Calculated properties

| formula | symmetry | functional | remark | energy of mixing ΔE_mix (reference states: Pd4Ni and Pd4Pt, both in space group I4/mmm) [meV atom⁻¹] |
|---|---|---|---|---|
| Pd8NiPt | Cmmm | AM05 | doubtful: it includes the strain energy of another functional's geometry | -1.741 |